MoWTa$_{2}$C$_{4}$ (P3m1), (11-20)-oriented surface, 5.9 Å film by DFT-r2SCAN → workfunction 4.26 eV